dielectric-dependent range-separated hybrid r2SCAN predicts that free-standing hexagonal BN monolayer with one N atom replaced by Ga (remark: such values missed their lab check) has a transition level above valence band (+1/0) of 2.82 eV, a transition level relative to the vacuum level (+1/0) of -5.02 eV, a transition level above valence band (0/-1) of 5.69 eV and a transition level relative to the vacuum level (0/-1) of -2.16 eV.
r2SCAN+rVV10 predicts that the reaction O-H* + SiMe3(OMe) → O-SiMe3* + MeOH (SiMe3(OMe) = methoxytrimethylsilane) on a-SiO2 with an OH site density of 4.1 sites/nm² (A = 1.45 nm² per cell) (remark: one patch of a glass that a learned potential made; the slab has a lower form) has a length of the new Si-O bond in the product of 1.68 Å.
DFT-r2SCAN predicts that a Zn atom (bonded to 4 O and 1 H; to 4 O without the defect; 1.82 Å from the defect) at interstitial H (charge -1; as H on metal; nearest metals Zn at 1.7 Å, Zn at 1.8 Å, Ga at 3.0 Å, Ga at 3.0 Å and Zn at 3.2 Å) in amorphous InGaZnO4 (remark: such values missed their lab check; a learned potential made the glass; usually not the lowest form at this charge) has a quadrupole coupling C_Q of ⁶⁷Zn of 13.1 MHz and a field-gradient asymmetry η of 0.49.
r2SCAN on r2SCAN+rVV10 geometries predicts that intact adsorbed butanal on bare Mo(110) slab (surface concentration Γ = 0.89 nm⁻²) has a work function with the adsorbate of 4.04 eV.
rev-vdW-DF2//r2SCAN+rVV10 predicts that AlMe2Cl adsorbed on AlN(0001), with three F for every four top Al atoms (coverage 1.00 per nm², reacted: split into AlC2H6 (on Al and F) and Cl (on Al), 1 Al-Cl bond opened) (remark: not checked against measurements; the slab has an unscreened polarization field; counts from the monomer, though the vapour can be largely dimers; other products may be lower) has a reactive adsorption energy from the gas (negative if exothermic) of -3.33 eV.
detailed balance with unit sticking on optB88-vdW//rev-vdW-DF2 gives SiCl3CH3 adsorbed on Cu(111) (remark: the same calculation in rev-vdW-DF2 missed its lab check on binding energies) a log10 of the desorption rate constant in s⁻¹ (200 °C) of 10.9, a log10 of the desorption rate constant in s⁻¹ (300 °C) of 11.7 and a log10 of the desorption rate constant in s⁻¹ (400 °C) of 12.3.
r2SCAN+rVV10 predicts that the ligand transfer O* + SF4 → O-SF3* + F*, which hands F to a top Zn atom (originally bonded to 3 O) on bare wurtzite ZnO(10-10) (1.34 nm² cell) (remark: not checked against measurements) has an adsorption energy before reaction (negative if bound) of -1.49 eV and a reaction energy (from the separated reactants to the product) of -1.47 eV.
LAK on r2SCAN geometries predicts that an In atom (bonded to 6 O; 3.93 Å from the defect) at an O vacancy (charge +2; the missing O was bonded to 3 In and 1 Zn; nearest metals In at 2.4 Å, In at 2.4 Å, In at 2.5 Å, Zn at 2.5 Å and Zn at 3.2 Å) in non-crystalline In–Ga–Zn oxide with [In]:[Ga]:[Zn] = 4:1:1 (remark: such values missed their lab check, which had only other elements; a learned potential made the glass) has a quadrupole coupling C_Q of ¹¹⁵In of 179 MHz.
transition-state theory on optB88-vdW//r2SCAN+rVV10 gives (diisopropylamino)silane adsorbed on a full inhibitor layer of butanethiol (bound by BuSH → C4H9* + S* + ½ H2; 2.7 per nm²) on W(110) (clean surface) (at a gas pressure of 10 Pa, in a 1.48 nm² simulation cell) (remark: not checked against measurements; the inhibitors move aside, over an unknown barrier; with estimated vibrations) a log10 of the equilibrium fractional coverage by the intact molecule, ignoring reactions (250 °C) of -0.6.
RPBE ΔSCF on r2SCAN+rVV10 geometries gives a surface Ni atom (bonded to 4 Si, and to C and Mo of the adsorbate; 0.1 Å above the adsorbate-free surface's top heavy atom) beside intact adsorbed Mo(CO)6 on NiSi(010) (clean surface, Pnma indexing, b = shortest axis) (surface concentration Γ = 0.89 nm⁻²) (remark: its lab check passed, but had no case like this; the thin slab distorts; the surface is metastable, as it has a lower form; its calibration, in a metal, may not carry over; at best metastable, as a reacted form is lower; a bond of the surface opens) a core-level Ni 2p3/2 binding energy (from the Fermi level, calibrated to one measured line) of 853.12 eV.
HSE06 on r2SCAN+rVV10 geometries predicts that Ge-doped zinc-blende GaN (18.8% of cation sites) with 6.25% compensating cation vacancies (cell and ions relaxed to zero stress, single Ga36Ge9N48 SQS cell) (remark: not checked against measurements) has a highest filled level relative to the wurtzite phase's (aligned at the anions) of 0.25 eV and a lowest empty level relative to the wurtzite phase's (aligned at the anions) of -0.21 eV.
r2SCAN+rVV10//rev-vdW-DF2 gives RuCl2* → RuCl* + Cl* on Ru(0001) (remark: the same calculation in rev-vdW-DF2 missed its lab check) an activation barrier from the adsorbed reactant of 0.32 eV.
rev-vdW-DF2 predicts that one Mn atom on free-standing monolayer 1H-NbS2 with two S vacancies, one in each face and as close as they can be (where it lands) (remark: the same calculation in r2SCAN+rVV10 missed its lab check) has a distance from the sheet's mid-plane of 2.05 Å.
RPBE + dilute-defect thermodynamics with r2SCAN vibrations gives a Si vacancy defect in RhSi in P213, cubic (remark: the same calculation in r2SCAN missed its lab check on diffusion in compounds) a log10 of the equilibrium concentration per lattice site at 400 °C (stoichiometric crystal) of -7.0, a log10 of the equilibrium concentration per lattice site at 400 °C (0.2 at.% excess Rh) of -2.4 and a log10 of the equilibrium concentration per lattice site at 400 °C (0.2 at.% excess Si) of -11.6.
ωB97M-V//ωB97X-D3(BJ) gives gaseous LiH (name: lithium hydride) (remark: not checked against measurements) a vertical ionization energy of 8.22 eV, an adiabatic ionization energy (the cation is in loosely held pieces) of 7.78 eV and a vertical electron affinity of 0.10 eV.
PBEsol on r2SCAN+rVV10 geometries predicts that a shorted capacitor of polar (Pca21) Hf0.5Zr0.5O2 (111) between Ru(0001) electrodes (6 cation planes thick, ordered alloy, hcp Ru strained to fit the film, abrupt single-domain model, polarization counted from cubic fluorite, with 1/2 O added for each outermost cation at its top interface, polarized away from the top interface) (remark: not checked against measurements) has an out-of-plane electric field in the film (negative if it opposes the polarization) of -1.5 MV/cm.